Simulation summary

When TaLi3S4 (P-43m, no. 215) is calculated with r²SCAN+rVV10, the bulk over shear modulus is 1.75, the longitudinal sound speed is 2.92 km/s, the transverse sound speed is 1.66 km/s, the mean sound speed is 1.85 km/s, the Debye temperature is 183 K and the minimum lattice thermal conductivity is 0.39 W/(m K).